{"formula": "Mn5Si3-type Zr5Si3", "sg": "P63/mcm", "xc": "DFT-PBE", "DOS near EF (about ±0.4 eV) [states/eV per atom]": 0.538}
{"formula": "V6PN2", "sg": "P-31m, trigonal", "case": "P-31m site ordering, fraction of unlike pairs = 33%", "xc": "MS2", "DOS near EF (about ±0.4 eV) [states/eV per atom]": 0.714}
{"formula": "SrSiSb", "sg": "R3, rhombohedral", "case": "under an applied pressure of 0.5 GPa", "xc": "DFT-PBE", "DOS near EF (about ±0.4 eV) [states/eV per atom]": 0.428}
{"formula": "WGeSi", "sg": "Ibam, orthorhombic", "case": "uniaxial [010] strain of +2.4%, laterally clamped", "xc": "DFT-PBEsol", "DOS near EF (about ±0.4 eV) [states/eV per atom]": 0.201, "total energy per atom referenced to zero strain [meV atom⁻¹]": 10.47, "uniaxial stress (tension positive) [GPa]": 9.740}
{"formula": "AuPt", "sg": "R-3m, rhombohedral", "xc": "DFT-PBE", "DOS near EF (about ±0.4 eV) [states/eV per atom]": 0.628}
{"formula": "Cd4Cu4AsP3", "sg": "P-43m, cubic", "case": "cell parameters taken from Cu4Zn4AsP3", "xc": "DFT (r2SCAN)", "DOS near EF (about ±0.4 eV) [states/eV per atom]": 0.032}
{"formula": "Ni3Pt2CoSi6", "sg": "P4mm, tetragonal", "xc": "PW91", "DOS near EF (about ±0.4 eV) [states/eV per atom]": 0.275}
{"formula": "NbTaGe4", "sg": "P2, monoclinic", "xc": "revPBE", "DOS near EF (about ±0.4 eV) [states/eV per atom]": 0.326}
{"formula": "TaW3Si8", "sg": "Pmmm", "case": "+3% biaxial strain in the (001) plane, other dimensions held", "xc": "DFT-PBE", "DOS near EF (about ±0.4 eV) [states/eV per atom]": 0.228, "total energy per atom referenced to zero strain [meV atom⁻¹]": 36.23, "mean in-plane stress σ∥ (positive = tensile) [GPa]": 12.96}
{"formula": "Pt2GeSi", "sg": "Pm, monoclinic", "case": "under an applied pressure of 6 GPa", "xc": "LAK", "DOS near EF (about ±0.4 eV) [states/eV per atom]": 0.222}
{"formula": "ScBAs2", "sg": "Cm, monoclinic", "case": "ε_biax = -3% in the (001) plane", "xc": "DFT-PBE", "remark": "doubtful: the average over energy may be far from the value at the Fermi level itself, and can even change the other way", "DOS near EF (about ±0.4 eV) [states/eV per atom]": 0.251}
{"formula": "PdPtFeCr", "sg": "Pmm2, orthorhombic", "case": "shear strain of +3.38% between the [001] and [010] directions", "xc": "DFT (LDA)", "DOS near EF (about ±0.4 eV) [states/eV per atom]": 1.011}
{"formula": "Co3N4", "sg": "F-43m, cubic", "case": "cell parameters taken from Co3O4", "xc": "DFT-PBE", "remark": "doubtful", "DOS near EF (about ±0.4 eV) [states/eV per atom]": 0.843}
{"formula": "HfTi3Si4", "sg": "P21/m", "case": "+3% biaxial strain in the (001) plane, other dimensions held", "xc": "WC", "DOS near EF (about ±0.4 eV) [states/eV per atom]": 0.451}
{"formula": "W2TiRuO8", "sg": "Pm", "xc": "DFT (LDA)", "DOS near EF (about ±0.4 eV) [states/eV per atom]": 0.431}
{"formula": "Sn2W2S5Te3", "sg": "P3m1, trigonal", "case": "+1% biaxial strain in (0001), no Poisson relaxation", "xc": "r²SCAN+D3(BJ)", "DOS near EF (about ±0.4 eV) [states/eV per atom]": 0.222, "total energy per atom referenced to zero strain [meV atom⁻¹]": 2.729, "mean in-plane stress σ∥ (positive = tensile) [GPa]": 1.913}
{"formula": "AgNi3N", "sg": "P4/mmm, tetragonal", "case": "cell parameters taken from Mn3AgN", "xc": "DFT (LDA)", "DOS near EF (about ±0.4 eV) [states/eV per atom]": 1.012}
{"formula": "Hf2MoC3", "sg": "P63mc, hexagonal", "xc": "DFT-PBE", "DOS near EF (about ±0.4 eV) [states/eV per atom]": 0.656}
{"formula": "Ga6NP3Sb2", "sg": "P3m1", "case": "on the lattice of In6NP3Sb2", "xc": "DFT-PBE", "DOS near EF (about ±0.4 eV) [states/eV per atom]": 0.167}
{"formula": "In8WSSe6", "sg": "P3m1", "xc": "DFT (r2SCAN)", "DOS near EF (about ±0.4 eV) [states/eV per atom]": 0.231}
{"formula": "In3PSb2", "sg": "Cmcm", "xc": "SCAN", "remark": "doubtful: the cells may differ in a second way, such as a distortion that only some of them made, so their differences needn't come from the stated change", "DOS near EF (about ±0.4 eV) [states/eV per atom]": 0.420}
{"formula": "ZnAg2SiH8", "sg": "P3m1, trigonal", "xc": "DFT (r2SCAN)", "DOS near EF (about ±0.4 eV) [states/eV per atom]": 0.126}
{"formula": "W2HfN3", "sg": "P2/m, monoclinic", "case": "under an applied pressure of 2.5 GPa", "xc": "DFT-PBEsol", "DOS near EF (about ±0.4 eV) [states/eV per atom]": 0.508}
{"formula": "Pb4AuPd3Li4", "sg": "C222, orthorhombic", "xc": "DFT-PBE", "DOS near EF (about ±0.4 eV) [states/eV per atom]": 0.322}